Calculated properties

The reaction O-[C4H12NSi]* + MoCl5 → O-MoCl4* + [C4H12NSi]Cl at a full inhibitor layer of bis(dimethylamino)dimethylsilane (bound by SiMe2(NMe2)2 + H* → SiC4H12N* + C2H7N; 1.4 per nm²) on Cu2O(100) with 5.6 bridging OH per 100 Å² (model for the native oxide on copper) (slab cell with a surface area of 1.43 nm²) was studied in r2SCAN+rVV10, where its reacting Si-Cl distance at the transition state equals 2.30 Å, its reacting Mo-O distance at the transition state equals 2.09 Å, its reacting Si-O distance at the transition state equals 2.08 Å and its reacting Mo-Cl distance at the transition state equals 2.43 Å.

Within r2SCAN+rVV10, the reaction O-[C4H12NSi]* + MoCl5 → O-MoCl4* + [C4H12NSi]Cl at a full inhibitor layer of bis(dimethylamino)dimethylsilane (bound by SiMe2(NMe2)2 + H* → SiC4H12N* + C2H7N; 2.1 per nm²), less one molecule per cell, on a-SiO2 (4.1 OH/nm²) (slab cell with a surface area of 1.45 nm²) (remark: one patch of a glass that a learned potential made; the reference layer relaxed to a lower form; the slab has a lower form) is found to have a reacting Si-Cl distance at the transition state of 2.32 Å, a reacting Mo-O distance at the transition state of 2.28 Å, a reacting Si-O distance at the transition state of 2.08 Å and a reacting Mo-Cl distance at the transition state of 2.51 Å.